ωB97M-V/C-PCM//B3LYP-D4 predicts that the aqueous cleavage of the Si-O bond of Si(OH)F2-OH by HF (3 further explicit waters, etchant at 1 mol/L, associative path) (remark: this method missed its lab check) has an activation free energy at 25 °C (largest rise from the reactants or any earlier minimum) of 39.1 kJ/mol and a log10 of the pseudo-first-order Eyring rate constant per bond in s⁻¹ at 25 °C and 1 mol/L etchant of 5.9.